Simulation summary

rutile-structured TiO2 with Ti-site Si substitution (1 in 8 f.u.) ((101) film commensurately strained to IrO2, P-1 symmetry, axes in the ideal rutile setting) was studied in PBEsol on r2SCAN+rVV10 geometries (remark: not checked against measurements), where its ⟨Z*aa⟩ of O equals -2.93 e, its mean Born charge of oxygen in the b direction equals -2.82 e and its mean cc component of the Born effective charge tensor of O equals -3.49 e. Pca2₁ ZrO2 with 6.25% Sc on cation sites, compensated by vacancies on 1.56% of O sites (biaxially strained (-2%) (111) film, single Zr30Sc2O63 SQS, coherent polarization reversal by exchange of the polar and nonpolar spacer layers) was studied in DFT (LDA) (remark: the same calculation in r2SCAN+rVV10 missed its lab check; real films switch at far lower fields), where its homogeneous-switching coercive field from the path's steepest slope, forward equals 12.3 MV/cm and its intrinsic coercive field for backward switching, from the steepest slope of the energy path equals 9.4 MV/cm. an N vacancy with added F near the interface of pseudomorphic Al0.25Ga0.75N on GaN(0001) (d = 1.6 Å into GaN, interface 1: Ga-polar GaN(0001)/Al0.25Ga0.75N) was studied in hybrid DFT (HSE06) (remark: one site in one model; shallow levels aren't counted), where its lowest-energy charge state with the Fermi level at the GaN valence band edge equals 2 e and its thermodynamically stable charge state at EF = E_CBM in GaN equals 0.00 e. Within ωB97M-V/SMD//B3LYP-D4, the aqueous-phase reaction between HF2⁻ and SiH(OH)2–OSiH3 (hydrogen silsesquioxane cluster model) that breaks the Si–O bond (microsolvated by 3 extra waters, 1 mol/L etchant, associative route) (remark: this method missed its lab check) is found to have an activation free energy at 25 °C (largest rise from the reactants or any earlier minimum) of 36.3 kJ mol⁻¹, a base-10 logarithm of the per-bond Eyring rate in s⁻¹ at 25 °C and an etchant concentration of 1 mol L⁻¹ of 6.4 and a log k2 (Eyring, per bond, k2 in M⁻¹ s⁻¹, 25 °C, infinite dilution) of 6.4. Within CCSD(T)//PBE0-D3(BJ), the gas-phase reaction [BMe2(OtBu)]2 → 2 BMe2(OtBu) (remark: not checked against measurements) is found to have a reaction enthalpy for dissociation at 298 K of 26.5 kJ mol⁻¹. Within RPBE ΔSCF on r2SCAN+rVV10 geometries, an O atom (in C6H15O3Si; bonded to C and Si, and to Ru of the surface) of reacted Si(OEt)4 (split into C6H15O3Si (on Al and Ru) and C2H5O (on Al and Ru)) on bare RuAl(110) (coverage 1.00 per nm²) (remark: its lab check passed, but had no case like this; other products may be lower) is found to have an O 1s core-level binding energy relative to EF (calibrated against one experimental peak) of 532.16 eV. Within a mean-field microkinetic model on RPBE//rev-vdW-DF2 (worse than guessing on published processes), thermal atomic layer deposition of molybdenum on Mo(110) from Mo(ethylbenzene)2 with N2H4 as the co-reactant (doses: 10 Pa for 2 s then 100 Pa for 10 s, with 5 s purges, PhEt: ethylbenzene) (remark: this model missed its lab check; the model has no sink for the precursor's carbon, so any that stays limits growth; saturation is unsure, as dense layers rebuild the surface; no growth of Mo, with solid MoN favoured; that may be false, as this functional puts deposition too far uphill) is found to have a net Mo deposition per ALD cycle at 100 °C of 0.00 atoms/nm². Within r2SCAN+rVV10, one He atom in amorphous Si4O5N2 (at one cell's lowest site, centred 2.92 Å from the nearest atom of the undisturbed glass, closest contact He to O 2.93 Å, at rest) (remark: a learned potential made the glass) is found to have a net atomic charge on He (Bader) of -0.01 e, a greatest distance moved by any atom of the glass of 0.01 Å and a glass strain energy of 0.00 eV. the aqueous equilibrium [MnO3(OH)]⁻ ⇌ [MnO4]²⁻ + H⁺ was studied in ωB97M-V/C-PCM//B3LYP-D4 with no outer waters and a literature proton hydration energy (remark: the same calculation in ωB97M-V/SMD missed its lab check), where its pK_a at 25 °C equals 17.7. Ru on W's site in amorphous W39Si23N38 (mean over sites) was studied in DFT (r2SCAN) (remark: not checked against measurements; a learned potential made the glass; some hops differ from the host atom's; sites were chosen for an easy hop of the host's atom), where its energy gained on bringing a W vacancy from far away to a neighbouring site equals -0.06 eV and its relative activation energy for vacancy hopping vs W (barrier difference less binding) equals -0.19 eV. Within optB88-vdW//rev-vdW-DF2, the reaction SiCl2OCH(CH2N(CH3)2)(CH3)* → SiClOCH(CH2N(CH3)2)(CH3)* + Cl* on Ni/Si-terminated NiSi(010) (axes b < a < c) (remark: the same calculation in rev-vdW-DF2 missed its lab check; the surface itself rearranges) is found to have an Ea from the adsorbed reactant of 0.61 eV. Within PBE0-D3(BJ)/SMD//B3LYP-D4, the reaction of HF with GeF3–OGe(OH)3 (model compound for GeO2) that cleaves the Ge–O linkage in aqueous solution (microsolvated by 3 extra waters, 1 mol/L etchant, associative route) (remark: this method missed its lab check) is found to have an activation free energy at 25 °C (largest rise from the reactants or any earlier minimum) of 25.7 kJ mol⁻¹ and a base-10 logarithm of the per-bond Eyring rate in s⁻¹ at 25 °C and an etchant concentration of 1 mol L⁻¹ of 8.3. A Mn_Co-Vac_Co pair in alpha-cobalt (in the lowest-energy configuration along its migration path) was studied in DFT-PBEsol (remark: a rival form or path lies close; a doubtful electronic state; the same calculation in RPBE missed its lab check), where its V_rel equals -4.0 Å3. Within harmonic transition-state theory on optB88-vdW//rev-vdW-DF2, the cyclo[C(CCH3)CCHCHCH](a) → cyclo[C(CCH2)CCHCHCH](a) + H(a) step on a NiSi2(111) slab with Si termination (remark: the same calculation in rev-vdW-DF2 missed its lab check on barriers) is found to have a log₁₀ of the forward rate constant kf (s⁻¹) at 200 °C of 1.1, a log₁₀ of the forward rate constant kf (s⁻¹) at 300 °C of 3.1, a log₁₀ of the forward rate constant kf (s⁻¹) at 400 °C of 4.5 and a log10 kb (s⁻¹ per site, unit coverages) at 300 °C of 6.3. Within PBEsol on r2SCAN geometries, Co migration by the vacancy mechanism in TiN in Fm-3m (on N's site, paired with a vacancy of N) (remark: not checked against measurements) is found to have an Eb(solute–vacancy), with Eb > 0 for attraction of 0.04 eV. The reaction [CH2O3S]H* + RuO4 → [CH2O3S]ORuO2(OH)* at a full inhibitor layer of methanesulfonic acid (bound by MeSO3H + OH* → CH3SO3* + H2O; 3.4 per nm²) on amorphous SiO2 with 4.1 OH/nm² (cell footprint 1.45 nm², gas pressure set to 10 Pa) was studied in transition-state theory on rev-vdW-DF2//r2SCAN+rVV10 (remark: not checked against measurements; an unconfirmed saddle; one patch of a glass that a learned potential made; the slab has a lower form; with estimated vibrations), where its log10 of the net rate per site in s⁻¹ at 150 °C, ignoring competing reactions equals -11.5, its log10 of the net rate per site in s⁻¹ at 250 °C, ignoring competing reactions equals -9.3 and its log10 of the net rate per site in s⁻¹ at 350 °C, ignoring competing reactions equals -7.7. Be_B in cubic boron arsenide in No. 216 (atoms exchanged with reservoirs of the pure elements) was studied in r2SCAN with HSE06 band edges (remark: not checked against measurements), where its ΔHf (EF = E_VBM + Eg/2) equals -0.07 eV and its preferred defect charge q with the electron chemical potential at mid-gap equals -1 e. Within RPBE on rescaled rev-vdW-DF2 geometries, subsurface interstitial H under the Ru/Si-terminated CsCl-type RuSi(110) surface (H in its lowest-energy position at 2.15–4.3 Å depth, 1.4 atoms nm⁻²) (remark: the same calculation in rev-vdW-DF2 missed its lab check on pure metals) is found to have an E_abs = E(host + H) − E(host) − ½ E(H2, gas) of 1.52 eV and an energy relative to the H adatom of 1.62 eV. P on O's site in ferroelectric LiTaO3 in R3c was studied in hybrid DFT (HSE06) (remark: an unsure finite-size correction; the host's gap is unsure; not checked against measurements), where its (7+/5+) level relative to the valence band maximum equals 2.98 eV and its (7+/5+) level's depth below the conduction band minimum equals 2.50 eV. wurtzite AlN with Sc on 33.3% of the cation sites ((0001) film at +2% biaxial strain, one quasi-random Al32Sc16N48 cell) was studied in r2SCAN+rVV10 (remark: not checked against measurements), where its a equals 3.327 Å and its unit-cell parameter c equals 4.855 Å. a threefold-coordinated Si atom bonded to two Ge and one O close to the interface between a HfO2/SiO2 bilayer and Si0.75Ge0.25(001) epitaxially strained to Si (0.4 Å into the Si0.75Ge0.25 from interface 4, the lower (001) face of Si0.75Ge0.25 against SiO2, total charge 0, reaction: Si-H + H2O → Si-OH + H2) was studied in RPBE (remark: one path at one site in one model; the products have a lower arrangement; not checked against measurements), where its reverse reaction barrier equals 1.37 eV and its reaction energy (negative = exothermic) equals 0.91 eV. F⁻-induced Si–N bond scission in the SiCN model cluster Si(OH)3-NHSi(CH3)3 in water (microsolvated by 3 extra waters, 1 mol/L etchant, associative route) was studied in PBE0-D3(BJ)/SMD//B3LYP-D4 (remark: this method missed its lab check), where its G(TS4) − G(separated reactants) for Si-N cleavage at 25 °C equals 45.0 kJ mol⁻¹ and its ΔG(separated reactants → product complex) at 25 °C equals -3.1 kJ mol⁻¹. CH3C adsorbate on Mo5Si3(110), Si-terminated was studied in rev-vdW-DF2, where its d(C_ads–Si_surf), shortest equals 2.00 Å, its d(C_ads–Mo_surf), shortest equals 2.09 Å, its d(C–C) in the adsorbate equals 1.51 Å and its d(C–H) in the adsorbate equals 1.10 Å. an isolated Ge⁰–Pb⁰ atom pair (putative electronic ground state) was studied in scalar-relativistic r2SCAN, where its highest occupied one-electron energy level at an internuclear separation of 0.8 Å equals -2.81 eV, its highest occupied one-electron energy level at an internuclear separation of 0.9 Å equals -5.64 eV, its highest occupied one-electron energy level at an internuclear separation of 1 Å equals -7.37 eV, its highest occupied one-electron energy level at an internuclear separation of 1.1 Å equals -6.99 eV, its highest occupied one-electron energy level at an internuclear separation of 1.2 Å equals -6.69 eV and its highest occupied one-electron energy level at an internuclear separation of 1.3 Å equals -6.45 eV.